First-principles data

| formula | symmetry | system | theory | mh* (harmonic average over directions) [m0] |
|---|---|---|---|---|
| SnSiO4 | P21/c | +2.4% biaxial strain in the (001) plane | GLLB-SC | 1.736 |